Simulation summary

Q: What does RPBE//rev-vdW-DF2 give for the reaction SiH2I2* → SiHI2* + H* on Si-terminated MnP-type RhSi(011) (axes b < a < c) precovered with 8.8 Cl per nm² (supercell area of 1.58 nm²) (remark: no saddle, and the path may rise further; the reactant is unbound in this method, so this means little)?
A: The forward barrier on the proposed reaction coordinate, measured from the adsorbed reactant is 0.47 eV.

Task: estimate the optB88-vdW//rev-vdW-DF2 result for the reaction Co(CH2CHCH2)(CO)3* → Co(CH2CHCH2)(CO)2* + CO* on Co/Si-terminated CoSi(100) precovered with 20.5 Co per nm² (1.56 nm² cell) (remark: the same calculation in rev-vdW-DF2 missed its lab check on clean surfaces' barriers; an adsorbed state may be short-lived; it may split as it lands; the barrier may be far too high, as the top wasn't joined to the reactant; no saddle, as the path falls straight to the products).
Answer: forward barrier on the proposed reaction coordinate, measured from the adsorbed reactant 0.34 eV

Q: What does optB88-vdW//rev-vdW-DF2 give for the reaction NiCl2* → NiCl* + Cl* on Ni-terminated δ-Ni2Si(100) (axes b < a < c) precovered with 22.9 Ni per nm² (1.05 nm² cell) (remark: the same calculation in rev-vdW-DF2 missed its lab check on clean surfaces' barriers; a bond is so stretched that an adsorbate may be little more than its pieces; an adsorbed state may be short-lived; it may split as it lands; no saddle was found on the path)?
A: The forward barrier on the proposed reaction coordinate, measured from the adsorbed reactant is 0.00 eV.

Task: estimate the r2SCAN+rVV10//rev-vdW-DF2 result for SiHCH3* → SiCH3* + H* on the Ni/Si-terminated NiSi(010) surface (lattice parameters b < a < c) (remark: the same calculation in rev-vdW-DF2 missed its lab check; no saddle was found on the path).
Answer: forward barrier on the proposed reaction coordinate, measured from the adsorbed reactant 0.16 eV

Q: What does rev-vdW-DF2 give for the dissociation of adsorbed Mo((CH3)3CN)2Cl2 into Mo((CH3)3CN)2Cl* plus Cl* on molybdenum ((110) facet) preloaded with 24.0 B per square nanometre (supercell area of 1.75 nm²) (remark: this method missed its lab check on clean surfaces' barriers; an adsorbed state may be short-lived; the barrier may be far too high, as the path may not begin at the reactant's lowest pose; the search may have missed a lower arrangement of the layer; no saddle was found on the path)?
A: The forward barrier on the proposed reaction coordinate, measured from the adsorbed reactant is 1.03 eV.

Task: estimate the optB88-vdW//rev-vdW-DF2 result for the reaction AlH3(N(CH3)3)* → AlH2(N(CH3)3)* + H* on Al/Sc-terminated Al3Sc(111) precovered with 3.0 (Cp) per nm² (2.03 nm² cell) (remark: the same calculation in rev-vdW-DF2 missed its lab check on clean surfaces' barriers; the surface itself rearranges; may include a further rebuilding of the surface; no saddle, as the path falls straight to the products).
Answer: forward barrier on the proposed reaction coordinate, measured from the adsorbed reactant 0.08 eV and highest energy on the proposed pathway, relative to the vapour-phase reactant -1.31 eV

Q: What does rev-vdW-DF2 give for the reaction Ru(C6H6)(chd)* → Ru(C6H6)* + chd* on Al-terminated RuAl(100) precovered with 14.9 Al per nm² (1.61 nm² cell, chd: 1,3-cyclohexadiene) (remark: this method missed its lab check on clean surfaces' barriers; the barrier may be too high, as the path starts above the reactants' lowest state; the layer is metastable; no saddle, and the path may rise further)?
A: The forward barrier on the proposed reaction coordinate, measured from the adsorbed reactant is 3.21 eV and the highest energy on the proposed pathway, relative to the vapour-phase reactant is 2.39 eV.

Q: What does r2SCAN+rVV10//rev-vdW-DF2 give for the reaction AlH3(N(CH3)3)* → AlH3* + N(CH3)3* on Al/Co-terminated CoAl(110) precovered with 6.6 Cl per nm² (0.91 nm² cell) (remark: the same calculation in rev-vdW-DF2 missed its lab check on clean surfaces' barriers; the layer rearranges into a higher form than its reference, and a lower one may exist; no saddle was found on the path; the slab's lower magnetic state isn't used)?
A: The forward barrier on the proposed reaction coordinate, measured from the adsorbed reactant is 1.10 eV.

Task: estimate the r2SCAN+rVV10//rev-vdW-DF2 result for RhCl(PF3)2* dissociation into RhCl(PF3)* and PF3* on Zn-precovered Rh(111) (15.9 Zn/nm²) (supercell area of 1.57 nm²) (remark: the same calculation in rev-vdW-DF2 missed its lab check on clean surfaces' barriers; it may split as it lands; no saddle was found on the path; the slab's lower magnetic state isn't used).
Answer: forward barrier on the proposed reaction coordinate, measured from the adsorbed reactant 1.53 eV

Task: estimate the r2SCAN+rVV10//rev-vdW-DF2 result for the reaction AlI3* → AlI2* + I* on Al-terminated θ-CuAl2(001) precovered with 3.8 (Cp) per nm² (1.83 nm² cell) (remark: the same calculation in rev-vdW-DF2 missed its lab check on clean surfaces' barriers; the surface itself rearranges; the search may have missed a lower arrangement of the layer; no saddle, and the path may rise further).
Answer: forward barrier on the proposed reaction coordinate, measured from the adsorbed reactant 1.96 eV

Q: What does rev-vdW-DF2 give for the reaction Si3H8* → SiH3SiH2* + SiH3* on Si-terminated tetragonal MoSi2(112) precovered with 14.5 F per nm² (1.24 nm² cell) (remark: this method missed its lab check on clean surfaces' barriers; the surface itself rearranges; the layer rearranges into a lower form than its reference; the layer has a lower arrangement that the search missed; counts from the reactant's rearranged layer; may include a further rebuilding of the surface; no saddle, and the path may rise further)?
A: The forward barrier on the proposed reaction coordinate, measured from the adsorbed reactant is 2.55 eV.

Task: estimate the rev-vdW-DF2 result for the reaction Ru(acac)2(CO)2* → Ru(acac)2(CO)* + CO* on Ru(10-15) precovered with 5.9 NH per nm² (1.69 nm² cell, acac: acetylacetonate) (remark: this method missed its lab check on clean surfaces' barriers; the layer rearranges into a higher form than its reference, and a lower one may exist; the search may have missed a lower arrangement of the layer; the barrier may be far too high, as the top wasn't joined to the reactant; no saddle, as the path falls straight to the products).
Answer: forward barrier on the proposed reaction coordinate, measured from the adsorbed reactant 0.37 eV and highest energy on the proposed pathway, relative to the vapour-phase reactant -1.86 eV